{"formula": "C10H4Bi2S2", "sg": "P2_1/c, monoclinic", "case": "+2% biaxial strain in the (001) plane", "xc": "r2SCAN+D3(BJ)+SOC", "remark": "doubtful: the gap is so narrow that the bands may be crossed or inverted", "calculated smallest direct gap [eV]": 0.178}
{"formula": "YLa7O12", "sg": "Pm, monoclinic", "case": "+1.6% biaxial strain in the (001) plane", "xc": "B3PW91", "calculated smallest direct gap [eV]": 4.581}